DFT results

Task: estimate the r²SCAN result for an In atom (with a share of the trapped electrons; neighbours O at 2.16, 2.16, 2.20 and 2.25 Å; nearest metal Ga at 2.65 Å; 1.69 Å from the defect) at an O vacancy (charge 0; the missing O was bonded to 3 In and 1 Ga; nearest metals In at 1.7 Å, Ga at 1.8 Å, In at 2.4 Å, In at 2.6 Å and Zn at 3.3 Å) in amorphous InGaZnO4 of low density (5.53 g/cm³) (remark: a learned potential made the glass).
Answer: gain of s electrons in the atom's sphere (relative to the same atom without the defect) 0.10

Q: What does transition-state theory on optB88-vdW//r2SCAN+rVV10 give for the reaction Ru(tmm)(CO)3 → Ru(tmm)(CO)2* + CO (Ru(tmm)(CO)3 = tricarbonyl(trimethylenemethane)ruthenium) at a full inhibitor layer of CF3COOH (bound by CF3COOH + OH* → C2O2F3* + H2O; 3.4 per nm²) on a-SiO2 with an OH site density of 4.1 sites/nm² (1.45 nm² surface unit cell, gas-phase pressure of 10 Pa) (remark: not checked against measurements; an unconfirmed saddle; one patch of a glass that a learned potential made; the separated products may be too high; the slab has a lower form; with estimated vibrations)?
A: The log10 of the net rate per site in s⁻¹, ignoring competing reactions (150 °C) is -18.4, the log10 of the net rate per site in s⁻¹, ignoring competing reactions (250 °C) is -15.2 and the log10 of the net rate per site in s⁻¹, ignoring competing reactions (350 °C) is -13.0.